According to BEEF-vdW, NaTlS2 in R-3m has a V/N of 23.1 Å^3/atom.